Simulation summary

[PET-OMAD-S (machine-learned potential)] ordered Zn0.25Hg0.75S0.75Se0.25 [R3m]: G_Hill = 16.44 GPa, Young's modulus (Voigt–Reuss–Hill average) = 45.07 GPa, elastic stiffness c11 = 80.33 GPa, elastic stiffness c12 = 43.13 GPa, elastic stiffness c13 = 43.85 GPa, elastic stiffness c33 = 104.3 GPa
[MACE-MPA-0 (machine-learned potential)] KLaTi2O6 [C2/m]: G_Hill = 37.46 GPa, Young's modulus (Voigt–Reuss–Hill average) = 98.79 GPa, isotropic Poisson ratio (VRH) = 0.319, longitudinal acoustic velocity (polycrystalline average) = 6.288 km s⁻¹, polycrystalline shear wave velocity = 3.243 km s⁻¹, elastic Debye temperature θD = 418.5 K
[PET-OMAD-S (machine-learned potential)] ordered Rb2S0.5Se0.5 [R-3m]: G_Hill = 6.97 GPa, Young's modulus (Voigt–Reuss–Hill average) = 18.34 GPa, elastic stiffness c11 = 24.59 GPa, elastic stiffness c12 = 11.81 GPa, elastic stiffness c13 = 12.69 GPa, elastic stiffness c33 = 24.99 GPa
[EAM (force field)] MgZr3 [P-6m2]: G_Hill = 31.90 GPa, Young's modulus (Voigt–Reuss–Hill average) = 85.84 GPa, elastic stiffness c11 = 131.7 GPa, elastic stiffness c12 = 81.81 GPa, elastic stiffness c13 = 58.24 GPa, elastic stiffness c33 = 173.5 GPa
[Stillinger-Weber (force field)] ordered ZnS0.25Se0.25Te0.5 [R3m]: G_Hill = 34.05 GPa, Young's modulus (Voigt–Reuss–Hill average) = 90.20 GPa, elastic stiffness c11 = 154.2 GPa, elastic stiffness c12 = 73.70 GPa, elastic stiffness c13 = 52.99 GPa, elastic stiffness c33 = 116.9 GPa
[MACE-MPA-0 (machine-learned potential)] TiZrSnC [P6_3mc]: G_Hill = 77.83 GPa, Young's modulus (Voigt–Reuss–Hill average) = 197.1 GPa, elastic stiffness c11 = 262.7 GPa, elastic stiffness c12 = 106.8 GPa, elastic stiffness c13 = 76.02 GPa, elastic stiffness c33 = 227.6 GPa
[EAM (force field)] Pt5Ag3 [R-3m]: G_Hill = 62.88 GPa, Young's modulus (Voigt–Reuss–Hill average) = 173.1 GPa, elastic stiffness c11 = 347.6 GPa, elastic stiffness c12 = 200.7 GPa, elastic stiffness c13 = 176.3 GPa, elastic stiffness c33 = 304.3 GPa
[SevenNet-l3i5 (machine-learned potential)] ordered In0.8Ga0.2As [Imm2]: G_Hill = 23.14 GPa, Young's modulus (Voigt–Reuss–Hill average) = 60.28 GPa, isotropic Poisson ratio (VRH) = 0.302, Vickers hardness predicted by an empirical model = 3.495 GPa, longitudinal acoustic velocity (polycrystalline average) = 3.934 km s⁻¹, polycrystalline shear wave velocity = 2.094 km s⁻¹
[PET-OMAD-S (machine-learned potential)] MgHgS2 [Pmc21]: G_Hill = 15.24 GPa, Young's modulus (Voigt–Reuss–Hill average) = 41.97 GPa, total energy with respect to the P-4m2 structure = -1.50 meV per atom, isotropic Poisson ratio (VRH) = 0.377, longitudinal acoustic velocity (polycrystalline average) = 3.912 km s⁻¹, polycrystalline shear wave velocity = 1.740 km s⁻¹
[SevenNet-0 (machine-learned potential)] K2SbO3F [I4mm]: G_Hill = 37.39 GPa, Young's modulus (Voigt–Reuss–Hill average) = 94.24 GPa, elastic stiffness c11 = 164.1 GPa, elastic stiffness c12 = 35.33 GPa, elastic stiffness c13 = 33.81 GPa, elastic stiffness c33 = 84.28 GPa
[PET-MAD-S 1.6+D3(BJ) (machine-learned potential)] ordered Sc0.25Ga0.5Al0.25N [I-4]: G_Hill = 86.19 GPa, Young's modulus (Voigt–Reuss–Hill average) = 223.5 GPa, elastic stiffness c11 = 250.8 GPa, elastic stiffness c12 = 147.5 GPa, elastic stiffness c13 = 151.6 GPa, elastic stiffness c33 = 244.0 GPa
[PET-OMat-S (machine-learned potential)] MnBi2O6 [P-31m] (remark: not the ground state): G_Hill = 42.03 GPa, Young's modulus (Voigt–Reuss–Hill average) = 109.0 GPa, elastic stiffness c11 = 191.9 GPa, elastic stiffness c12 = 99.11 GPa, elastic stiffness c13 = 49.83 GPa, elastic stiffness c33 = 97.66 GPa
[PET-OMAD-S (machine-learned potential)] MgGa2PbN4 [I-42m]: G_Hill = 66.24 GPa, Young's modulus (Voigt–Reuss–Hill average) = 171.6 GPa, elastic stiffness c11 = 186.7 GPa, elastic stiffness c12 = 114.7 GPa, elastic stiffness c13 = 112.4 GPa, elastic stiffness c33 = 206.4 GPa
[PET-OMat-S (machine-learned potential)] As2Te2Se [P21/m]: G_Hill = 11.44 GPa, Young's modulus (Voigt–Reuss–Hill average) = 27.39 GPa, isotropic Poisson ratio (VRH) = 0.197, longitudinal acoustic velocity (polycrystalline average) = 2.426 km s⁻¹, polycrystalline shear wave velocity = 1.490 km s⁻¹, elastic Debye temperature θD = 155.5 K
[MACE-MPA-0 (machine-learned potential)] Zn2SnGePAs3 [P1]: G_Hill = 27.82 GPa, Young's modulus (Voigt–Reuss–Hill average) = 72.97 GPa, highest zone-center phonon frequency of the computed cell = 322.7 cm^-1, mixing enthalpy with respect to C2 Zn2Ge2PAs3 and C2 Zn2Sn2PAs3 = 5.992 meV per atom, isotropic Poisson ratio (VRH) = 0.311, longitudinal acoustic velocity (polycrystalline average) = 4.515 km s⁻¹
[PET-OMat-S (machine-learned potential)] SrAg2PbS4 [I-42m]: G_Hill = 11.88 GPa, Young's modulus (Voigt–Reuss–Hill average) = 32.74 GPa, isotropic Poisson ratio (VRH) = 0.377
[PET-OMat-S (machine-learned potential)] Ni5GeAl [P4/mmm]: G_Hill = 48.67 GPa, Young's modulus (Voigt–Reuss–Hill average) = 131.9 GPa, elastic stiffness c11 = 209.5 GPa, elastic stiffness c12 = 104.7 GPa, elastic stiffness c13 = 143.5 GPa, elastic stiffness c33 = 162.3 GPa
[DFT-PBEsol] TeSe3O [P1]: G_Hill = 12.73 GPa, Young's modulus (Voigt–Reuss–Hill average) = 30.29 GPa, isotropic Poisson ratio (VRH) = 0.189, longitudinal acoustic velocity (polycrystalline average) = 2.514 km s⁻¹, polycrystalline shear wave velocity = 1.557 km s⁻¹
[DFT (LDA)] ordered Hg0.5Zn0.5Se0.25Te0.75 [P-4m2]: G_Hill = 19.17 GPa, Young's modulus (Voigt–Reuss–Hill average) = 51.40 GPa, elastic stiffness c11 = 82.90 GPa, elastic stiffness c12 = 32.69 GPa, elastic stiffness c13 = 45.88 GPa, elastic stiffness c33 = 69.08 GPa
[MACE-MPA-0 (machine-learned potential)] TiVP [P-62m]: G_Hill = 116.8 GPa, Young's modulus (Voigt–Reuss–Hill average) = 295.9 GPa, elastic stiffness c11 = 368.5 GPa, elastic stiffness c12 = 144.6 GPa, elastic stiffness c13 = 138.7 GPa, elastic stiffness c33 = 323.4 GPa
[DFT-PBEsol] Y3LiAl2 [P4/mmm]: G_Hill = 31.18 GPa, Young's modulus (Voigt–Reuss–Hill average) = 77.01 GPa, elastic stiffness c11 = 73.36 GPa, elastic stiffness c12 = 33.57 GPa, elastic stiffness c13 = 40.01 GPa, elastic stiffness c33 = 62.52 GPa
[PET-OMAD-S (machine-learned potential)] ZrAl2Ga [I4/mmm]: G_Hill = 74.72 GPa, Young's modulus (Voigt–Reuss–Hill average) = 179.4 GPa, elastic stiffness c11 = 184.4 GPa, elastic stiffness c12 = 98.17 GPa, elastic stiffness c13 = 38.17 GPa, elastic stiffness c33 = 187.0 GPa
[DFT-HSE06] MnNi2Al3 [P4/mmm] (remark: doubtful): G_Hill = 76.15 GPa, Young's modulus (Voigt–Reuss–Hill average) = 189.6 GPa, elastic stiffness c11 = 200.2 GPa, elastic stiffness c12 = 78.74 GPa, elastic stiffness c13 = 100.1 GPa, elastic stiffness c33 = 159.8 GPa
[PET-OMat-S (machine-learned potential)] Zr3NbGa2C2 [P3m1]: G_Hill = 83.19 GPa, Young's modulus (Voigt–Reuss–Hill average) = 205.3 GPa, elastic stiffness c11 = 247.7 GPa, elastic stiffness c12 = 79.37 GPa, elastic stiffness c13 = 75.44 GPa, elastic stiffness c33 = 207.0 GPa
[PET-OMAD-S (machine-learned potential)] ordered Ge0.5Si0.5O2 [Cmmm]: G_Hill = 164.9 GPa, Young's modulus (Voigt–Reuss–Hill average) = 408.0 GPa, isotropic Poisson ratio (VRH) = 0.237, longitudinal acoustic velocity (polycrystalline average) = 9.506 km s⁻¹, polycrystalline shear wave velocity = 5.584 km s⁻¹, elastic Debye temperature θD = 898.9 K
[SevenNet-0 (machine-learned potential)] CaMgSi2N4 [I-4]: G_Hill = 62.73 GPa, Young's modulus (Voigt–Reuss–Hill average) = 163.8 GPa, elastic stiffness c11 = 297.9 GPa, elastic stiffness c12 = 92.80 GPa, elastic stiffness c13 = 125.8 GPa, elastic stiffness c33 = 124.8 GPa
[MACE-MPA-0 (machine-learned potential)] Ti3Ru [Immm]: G_Hill = 66.92 GPa, Young's modulus (Voigt–Reuss–Hill average) = 176.4 GPa, isotropic Poisson ratio (VRH) = 0.318, longitudinal acoustic velocity (polycrystalline average) = 6.207 km s⁻¹, polycrystalline shear wave velocity = 3.206 km s⁻¹, elastic Debye temperature θD = 427.7 K
[PET-OMAD-S (machine-learned potential)] CsLi2TeBr [I4mm]: G_Hill = 7.88 GPa, Young's modulus (Voigt–Reuss–Hill average) = 19.89 GPa, elastic stiffness c11 = 33.35 GPa, elastic stiffness c12 = 5.44 GPa, elastic stiffness c13 = 7.17 GPa, elastic stiffness c33 = 20.94 GPa
[SevenNet-l3i5 (machine-learned potential)] MoIrGeSi [Cmmm]: G_Hill = 47.88 GPa, Young's modulus (Voigt–Reuss–Hill average) = 134.2 GPa, isotropic Poisson ratio (VRH) = 0.401, longitudinal acoustic velocity (polycrystalline average) = 5.104 km s⁻¹, polycrystalline shear wave velocity = 2.072 km s⁻¹, elastic Debye temperature θD = 286.6 K
[DFT-PBEsol] MgIn2GeN4 [Pm]: G_Hill = 60.88 GPa, Young's modulus (Voigt–Reuss–Hill average) = 159.1 GPa, isotropic Poisson ratio (VRH) = 0.307, longitudinal acoustic velocity (polycrystalline average) = 6.134 km s⁻¹, polycrystalline shear wave velocity = 3.238 km s⁻¹
[DFT-PBEsol] TaNb6Ag [Pm-3]: G_Hill = 56.89 GPa, Young's modulus (Voigt–Reuss–Hill average) = 154.8 GPa, elastic stiffness c11 = 275.7 GPa, elastic stiffness c12 = 139.0 GPa, elastic stiffness c44 = 50.29 GPa, isotropic Poisson ratio (VRH) = 0.360
[SevenNet-l3i5 (machine-learned potential)] Zn6TiO8 [Fm-3m]: G_Hill = 45.87 GPa, Young's modulus (Voigt–Reuss–Hill average) = 124.7 GPa, elastic stiffness c11 = 190.0 GPa, elastic stiffness c12 = 126.3 GPa, elastic stiffness c44 = 58.57 GPa, isotropic Poisson ratio (VRH) = 0.359